Computed values

ordered Rb0.5Li2.5As (R-3m) was studied in r²SCAN, where its shear modulus equals 21.8 GPa and its Young's modulus equals 52 GPa.
Within r2SCAN+rVV10, PbSnMo2S6 (Pc) is found to have a density of 5.54 g/cm³, an energy above competing phases of 27 meV/atom and a cohesive energy of 4.51 eV/atom.
Within r²SCAN, Hf3TaFe7Be (P3m1) is found to have a volume of 14 Å³/atom.
CsBiO<sub>2</sub> (P2<sub>1</sub>/c) was studied in r2SCAN+rVV10, where its volume equals 23 Å³/atom.
Within the learned potential PET-MAD, at its own relaxed structure and not DFT's, Cs3HfAs2 (Ibam) is found to have a volume in a learned potential, at its own relaxed structure of 41.21 Å³ per atom, a formation energy in a learned potential, at its own relaxed structures of -0.673 eV per atom and an energy above rivals in a learned potential, at its own relaxed structures of 64 meV per atom.
Within DD-r2SCANH, Al<sub>2</sub>Si<sub>2</sub>O<sub>5</sub>F<sub>4</sub> (Cm) is found to have a computed band gap of 11.6 eV.
Within r2SCAN+rVV10, Hf<sub>5</sub>BeTe<sub>2</sub> (I4/mcm) (spin-paired calculation) is found to have a volume of 20 Å³/atom.
Within PET-MAD, harmonic, on a structure that the potential relaxed and DFT didn't, MgAl<sub>2</sub>S<sub>4</sub> (Pc) is found to have a lowest optical phonon at Γ (negative if imaginary) by a learned potential of 91 cm⁻¹, a highest phonon at Γ without the LO shift by a learned potential of 474 cm⁻¹, a lowest phonon among the waves that double the cell (negative if imaginary) by a learned potential of 59 cm⁻¹, a most imaginary phonon (negative, or 0 if there is none) by a learned potential of 0 cm⁻¹, a top of the phonon spectrum by a learned potential of 503 cm⁻¹ and a mean phonon frequency by a learned potential of 275 cm⁻¹.
Within r2SCAN+rVV10, Cs2ZrSe3 (Cmcm) is found to have a density of 4.47 g/cm³, an energy above competing phases of -86 meV/atom and a cohesive energy of 4.25 eV/atom.
Within r²SCAN, Na2LiBe2F7 (P-421m) is found to have an electronic permittivity by r2SCAN of 1.76.
Within HSE, CuGa2AlO5 (P-6m2) is found to have a computed band gap of 2.7 eV.
K2GeH6 (Fm-3m) was studied in HSE, where its computed least direct gap equals 2.44 eV.